| compound | symmetry | case | theory | remark | isotropic hyperfine coupling constant of ⁶⁷Zn [MHz] | axial component (A∥ − A_iso)/2 of the ⁶⁷Zn hyperfine tensor [MHz] |
|---|---|---|---|---|---|---|
| wurtzite ZnO | P6_3mc | complex of a Zn vacancy defect and O-site F, charge 0, spin 1/2, about C1 symmetry, nucleus: Zn with 4 O at 1.93 to 2.01 Å, 2.01 Å from the atom with the most spin | r²SCAN on HSE06 geometries | the isotropic part lacks core polarization | -17.9 | 2.66 |
| InGaZnO4 | P2/m | N in an interstitial position, Ga and Zn ordered in rows, charge +2, spin 1/2, about Cs symmetry, nucleus: Zn with 3 O at 1.94 to 1.96 Å, 2.99 Å from the atom with the most spin, mean of 2 alike | HSE06 | the isotropic part lacks core polarization | 5.64 | 0.51 |